When NbF₅ (P4/n, no. 85) (P = 6 GPa) is calculated with EV93 (remark: doubtful), the hole effective mass mh* harmonically averaged over directions is 5.835 m₀.

When SnZrS₂Se₂ (P3m1, no. 156) (under biaxial strain of +2.4% in the (0001) plane, other dimensions fixed) is calculated with r2SCAN+D3(BJ), the hole effective mass mh* harmonically averaged over directions is 0.775 m₀, the elastic strain energy is 12.75 meV/atom and the mean in-plane normal stress in the tension-positive convention is 3.394 GPa.